Simulation summary

Au3CuIn2Sn6(10-10) surface (No. 164), 11.4 Å film by r²SCAN+D3(BJ) -> surface energy γ 0.73 J m-2
In2GaP2Sb(0 1 0) surface (No. 44), 18.8 Å film by r²SCAN+D3(BJ) -> surface energy γ 0.86 J m-2
AgAs2(0 0 1) surface (No. 14), 3.9 Å film by r²SCAN+D3(BJ) -> surface energy γ 0.74 J m-2
LaYAuZn(1 1 0) surface (No. 99), 7.7 Å film by GGA-PBEsol -> surface energy γ 1.03 J m-2